Calculated properties

DFT-HSE06 run on α-quartz SiO2 (space group P3_221), P–S complex (P_Si–S_O), lowest-energy structure taken separately for each charge (remark: not checked against measurements) finished: lowest principal value of the elastic dipole (positive if it expands the crystal) (charge -1, Fermi level at the valence band top) = 3.6 eV, middle principal value of the elastic dipole (positive if it expands the crystal) (charge -1, Fermi level at the valence band top) = 7.0 eV, highest principal value of the elastic dipole (positive if it expands the crystal) (charge -1, Fermi level at the valence band top) = 10.5 eV
DD-r2SCAN run on wurtzite AlN, interstitial O, overall spin moment 1 μB when the defect charge is +1, 0 μB when it is 0 (remark: the same atoms are lower as another defect) finished: transition level above valence band (+1/0) = 1.61 eV, transition level below conduction band (+1/0) = 5.04 eV
DFT-PBEsol run on β-Si3N4(0001) covered with NH2 (6.0 nm⁻²) and NH (6.0 nm⁻²), band of the N-C stretch of CH3 bonded to N (mixed with the C-C stretch of CH3 bonded to C; the 3rd highest in wavenumber of 3 such; 2 modes per cell) at the reacting site after the step N-H* + Hf(NEtMe)4 → N-Hf(NEtMe)3* + HNEtMe, cell area 1.5 nm² (remark: such values missed their lab check in r2SCAN+rVV10; the product may have lower forms) finished: harmonic wavenumber (intensity-weighted mean) = 990 cm-1
B3LYP-D4/C-PCM run on the second transition state in the aqueous cleavage of the Si-O bond of Si(OH)3-OSn(OH)3 (a cluster model of a silicate of Sn) by water, 3 further explicit waters, in pure water, associative path; at this point: H transfer finished: Si-O distance (bond to the leaving group) = 1.722 Å, magnitude of the imaginary frequency = 516 cm-1
DFT-PBEsol run on Al (space group Fm-3m), kink in the {100}-microfaceted close-packed step (A step) on the (111) surface, unreconstructed vicinal (15 13 23) surface, kink spacing 12.8 Å, terrace width 9.3 Å, Al atom with coordination number 6 (cutoff 3.41 Å) finished: outward displacement from the bulk site (normal to the vicinal surface) = -0.10 Å, mean change in its bond lengths from the bulk = -2.5 %
RPBE on r2SCAN geometries run on RhSi (space group Pnma), Na migration by the vacancy mechanism, on Si's site, paired with a vacancy of Si, axes b < a < c (remark: not checked against measurements; activation energies built on it missed their lab check) finished: migration barrier (along [010]) = 1.17 eV, upper bound on the migration barrier (in all three dimensions) = 1.96 eV, top of the highest hop in which the guest moves (above the lowest guest-vacancy pair) = 0.36 eV
r2SCAN on HSE06 geometries run on tetragonal SrTiO3 (space group I4/mcm), Tc atom occupying a Ti lattice site, charge 0, spin 3/2, about C1 symmetry, nucleus: Tc with 6 O at 1.97 to 2.00 Å, part of the defect and with the most spin (remark: some of the distortion may be the host's own) finished: net spin on the atom (in its Voronoi cell) = 2.081 electrons
RPBE run on ZnO (space group P6_3mc), wurtzite phase, under uniaxial tensile stress in the [2-1-13] direction (remark: the same calculation in r2SCAN missed its lab check) finished: ideal tensile strength (first peak of the true stress) = 17.8 GPa
DFT-HSE06 run on 2H-WSe2 (space group P63/mmc), Cl on Se's site next to O on Se's site, 2H polytype, at the measured lattice, charge +1, C3v symmetry, local vibrational mode: the highest of 4 finished: harmonic wavenumber = 533 cm-1
DFT-HSE06 run on V_Ge near the SiO2/Si0.75Ge0.25(110) interface with Si0.75Ge0.25 coherently strained to Si, 2.8 Å inside the Si0.75Ge0.25 layer from interface no. 1, 4-fold Si coordination (remark: one site in one model) finished: net spin moment (charge state +1) = 1 μB, shortest distance across the vacancy, Si-Si (charge state +1) = 3.07 Å, largest Hirshfeld spin of one atom, on Si (charge state +1) = 0.60 μB
transition-state theory on HSE06-D3(BJ)//r2SCAN+rVV10 run on otherwise adsorbate-free InN(10-10) surface, reaction SiH3* → SiH2* + H* (decomposition of an adsorbed fragment; the group's H moves to a surface N atom that is two bonds from its site, and its Si atom bonds to a surface In atom that is three or more bonds from its site) at two bonded surface atoms (In-H and N-SiH3), 1.61 nm² surface cell (remark: r2SCAN+rVV10 missed its lab check on barriers) finished: log10 of the rate constant of crossing the barrier in s⁻¹ (400 °C) = 4.2, log10 of the rate constant of crossing the barrier in s⁻¹ (550 °C) = 5.8, log10 of the rate constant of crossing the barrier in s⁻¹ (700 °C) = 6.9
rev-vdW-DF2 run on reaction Al(CH3CH(CH2)CH3)3* → Al(CH3CH(CH2)CH3)2* + CH3CH(CH2)CH3* on Al/Sc-terminated Al3Sc(111) precovered with 5.4 I per nm², surface cell area 2.03 nm² (remark: the saddle has no imaginary mode on a rigid slab) finished: Al-C distance in the transition state (breaking bond) = 3.09 Å, net Bader charge on the adsorbate in the transition state = -0.06 e, zero-point correction to the forward barrier = -0.01 eV
DFT-PBEsol run on cubic Y2O3 (space group Ia-3), Be interstitial migration, path: the lowest for long-range travel, charge +2 (remark: a rival form or path lies close; not checked against measurements) finished: lowest principal value of the saddle's elastic dipole less the ground state's orientation average (positive if it expands the crystal) = -12.3 eV, middle principal value of the saddle's elastic dipole less the ground state's orientation average (positive if it expands the crystal) = -2.6 eV, highest principal value of the saddle's elastic dipole less the ground state's orientation average (positive if it expands the crystal) = -1.5 eV
r2SCAN molecular dynamics run on two-dimensional WS2 monolayer, one impact of a neutral 25 eV Ar atom, normal incidence, aimed 0.1 Å from the center of the widest gap in the top layer, impact parameters 1.73 and 1.87 Å to two top-layer S atoms, slab temperature 0 K, depth measured from the topmost host atom (negative above it) (remark: one trajectory, not a mean) finished: gain in potential energy (at 1.2 fs) = -0.02 eV, gain in potential energy (at 7.1 fs) = 0.16 eV, gain in potential energy (at 13.1 fs) = 1.22 eV, gain in potential energy (at 19.3 fs) = 4.86 eV, gain in potential energy (at 26.5 fs) = 11.30 eV, gain in potential energy (at 39.7 fs) = 17.99 eV
r2SCAN+rVV10 run on wurtzite ZnO with In on 8.33% of the cation sites and compensating vacancies on 4.17% of the cation sites, stress-free, one quasi-random Zn42In4O48 cell, single domain (remark: not checked against measurements) finished: elastic constant C11 = 182 GPa, elastic constant C12 = 118 GPa, elastic constant C13 = 98 GPa, elastic constant C33 = 160 GPa, elastic constant C44 = 35 GPa
DFT-PBEsol run on isolated In adatom on single-layer MoSe2, unreacted with the surface (remark: the same calculation in r2SCAN+rVV10 missed its lab check) finished: binding energy against the free atom (positive if bound) = 1.21 eV